Calculated properties

crystal  symmetry  functional  electron effective mass [m₀]
Lu2OSeF2  R-3m  r2SCAN  1.14
LaScIn2N4  C2/m  PBEsol  0.22